Calculated properties

According to DFT (PBEsol), MnFe2Ni9 (space group P4/mmm) has a cell volume per atom of 10.7 Å³/atom.

According to DFT (r2SCAN), AuIn (space group P4/mmm) has a cell volume per atom of 20.6 Å³/atom.